DFT results

compound  case  method  remark  result
CCCC* → CCC* + C* on Ru(0001)  -  RPBE//rev-vdW-DF2  not checked against measurements  energy change of the surface reaction, each species adsorbed on its own -0.65 eV
Mo(110) + 3.6 Br nm⁻² (terrace)  etch step *MoBr3 + *Br → MoBr4(g) (the Mo is an adatom, and takes Br from the terrace), 1.12 nm² cell  rev-vdW-DF2//r²SCAN+rVV10  not checked against measurements; the initial surface has a lower form  ΔE to the adsorbed final state, prior to desorption -0.12 eV